[HSE06 with spin–orbit coupling] luzonite-type In₀.₇₅Ga₀.₂₅As [P-43m]: undoped conductivity over relaxation time (300 K) = 0.00012 ×10¹⁸ per Ω m s, undoped conductivity over relaxation time (600 K) = 0.032 ×10¹⁸ per Ω m s, undoped conductivity over relaxation time (900 K) = 0.25 ×10¹⁸ per Ω m s
[HSE06 hybrid DFT] IrNdSi₃ [I4mm]: undoped conductivity over relaxation time (300 K) = 390 ×10¹⁸ per Ω m s, undoped conductivity over relaxation time (600 K) = 390 ×10¹⁸ per Ω m s, undoped conductivity over relaxation time (900 K) = 390 ×10¹⁸ per Ω m s
[r2SCAN with spin–orbit coupling] Ca4AsPO [I4mm]: undoped conductivity over relaxation time (a, 900 K) = 0.00039 ×10¹⁸ per Ω m s, undoped conductivity over relaxation time (c, 900 K) = 0.00014 ×10¹⁸ per Ω m s
[r2SCAN with spin–orbit coupling] Sc₂CaS₄ [Pnma]: undoped conductivity over relaxation time (900 K) = 0.00023 ×10¹⁸ per Ω m s
[HSE06 with spin–orbit coupling] InSbSe₄ [P2/m]: undoped conductivity over relaxation time (third, 300 K) = 0.19 ×10¹⁸ per Ω m s, undoped conductivity over relaxation time (third, 600 K) = 1.4 ×10¹⁸ per Ω m s, undoped conductivity over relaxation time (third, 900 K) = 3.6 ×10¹⁸ per Ω m s
[HSE06 with spin–orbit coupling] GaAgTe₂ [I-42d]: undoped conductivity over relaxation time (a, 600 K) = 7.9e-05 ×10¹⁸ per Ω m s, undoped conductivity over relaxation time (a, 900 K) = 0.0046 ×10¹⁸ per Ω m s, undoped conductivity over relaxation time (c, 600 K) = 8.8e-05 ×10¹⁸ per Ω m s, undoped conductivity over relaxation time (c, 900 K) = 0.0050 ×10¹⁸ per Ω m s
[HSE06 with spin–orbit coupling] AlSiTe₃ [P-31m]: undoped conductivity over relaxation time (900 K) = 0.0012 ×10¹⁸ per Ω m s
[HSE06 with spin–orbit coupling] Bi₃Ba₄SbO₁₂ [C2/m]: undoped conductivity over relaxation time (best conducting, 900 K) = 0.0034 ×10¹⁸ per Ω m s, undoped conductivity over relaxation time (second, 900 K) = 0.0032 ×10¹⁸ per Ω m s, undoped conductivity over relaxation time (third, 900 K) = 0.0025 ×10¹⁸ per Ω m s
[r2SCAN with spin–orbit coupling] ordered BaTe₀.₅Se₀.₂₅S₀.₂₅ [P2/m]: undoped conductivity over relaxation time (900 K) = 0.00015 ×10¹⁸ per Ω m s
[HSE06 with spin–orbit coupling] ordered Sr₀.₅Ca₁.₅Si [Pmc2₁]: undoped conductivity over relaxation time (a, 600 K) = 0.0032 ×10¹⁸ per Ω m s, undoped conductivity over relaxation time (a, 900 K) = 0.080 ×10¹⁸ per Ω m s, undoped conductivity over relaxation time (b, 600 K) = 0.00085 ×10¹⁸ per Ω m s, undoped conductivity over relaxation time (b, 900 K) = 0.024 ×10¹⁸ per Ω m s, undoped conductivity over relaxation time (c, 600 K) = 0.0021 ×10¹⁸ per Ω m s, undoped conductivity over relaxation time (c, 900 K) = 0.049 ×10¹⁸ per Ω m s
[r2SCAN with spin–orbit coupling] RuSbP [Pmn2₁] (remark: The undoped crystal's own electrons and holes change the coefficient by 10 μV/K or more up to 10¹⁸ per cm³ at 300 K, up to 10²⁰ at 600 K and up to 10²⁰ at 900 K, and the second set's often at heavier doping and lower temperature too. Those values hang on the gap, and on giving electrons and holes the same relaxation time. r2SCAN usually makes a gap too narrow. HSE06 gives these bands a gap of 0.61 eV): undoped conductivity over relaxation time (c, 300 K) = 0.026 ×10¹⁸ per Ω m s, undoped conductivity over relaxation time (c, 600 K) = 0.68 ×10¹⁸ per Ω m s, undoped conductivity over relaxation time (c, 900 K) = 2.6 ×10¹⁸ per Ω m s
[r2SCAN with spin–orbit coupling] Sc₄GeTe₄ [C2/m] (remark: The undoped crystal's own electrons and holes change the coefficient by 10 μV/K or more up to 10²⁰ per cm³ at 300 K, up to 10²⁰ at 600 K and up to 10²⁰ at 900 K, and the second set's often at heavier doping and lower temperature too. Those values, of which some even have their sign reversed, hang on the overlap, and on giving electrons and holes the same relaxation time. r2SCAN can close a real gap. HSE06 gives these bands no gap): undoped conductivity over relaxation time (third, 300 K) = 36 ×10¹⁸ per Ω m s, undoped conductivity over relaxation time (third, 600 K) = 37 ×10¹⁸ per Ω m s, undoped conductivity over relaxation time (third, 900 K) = 39 ×10¹⁸ per Ω m s
[r2SCAN with spin–orbit coupling] Mg₆Ge₂Si [Immm] (remark: The undoped crystal's own electrons and holes change the coefficient by 10 μV/K or more up to 10¹⁹ per cm³ at 600 K and up to 10²⁰ at 900 K, and the second set's often at heavier doping and lower temperature too. Those values, of which some even have their sign reversed, hang on the gap, and on giving electrons and holes the same relaxation time. r2SCAN usually makes a gap too narrow. HSE06 gives these bands a gap of 0.47 eV): undoped conductivity over relaxation time (300 K) = 0.0014 ×10¹⁸ per Ω m s, undoped conductivity over relaxation time (600 K) = 0.20 ×10¹⁸ per Ω m s, undoped conductivity over relaxation time (900 K) = 1.3 ×10¹⁸ per Ω m s
[r2SCAN with spin–orbit coupling] ordered W₀.₂₅Mo₀.₇₅Te₀.₅S₁.₅ [P-6m2] (remark: The undoped crystal's own electrons and holes change the coefficient by 10 μV/K or more up to 10²⁰ per cm³ at 300 K, up to 10²⁰ at 600 K and up to 10²¹ at 900 K, and the second set's often at heavier doping and lower temperature too. Those values, of which some even have their sign reversed, hang on the overlap, and on giving electrons and holes the same relaxation time. r2SCAN can close a real gap): undoped conductivity over relaxation time (300 K) = 11 ×10¹⁸ per Ω m s, undoped conductivity over relaxation time (600 K) = 15 ×10¹⁸ per Ω m s, undoped conductivity over relaxation time (900 K) = 18 ×10¹⁸ per Ω m s
[HSE06 with spin–orbit coupling] Mo₂CuSbO₈ [C2/c]: undoped conductivity over relaxation time (best conducting, 900 K) = 0.0023 ×10¹⁸ per Ω m s, undoped conductivity over relaxation time (second, 900 K) = 0.00099 ×10¹⁸ per Ω m s, undoped conductivity over relaxation time (third, 900 K) = 0.00023 ×10¹⁸ per Ω m s
[HSE06 with spin–orbit coupling] SnS [Cmc21]: undoped conductivity over relaxation time (900 K) = 0.0014 ×10¹⁸ per Ω m s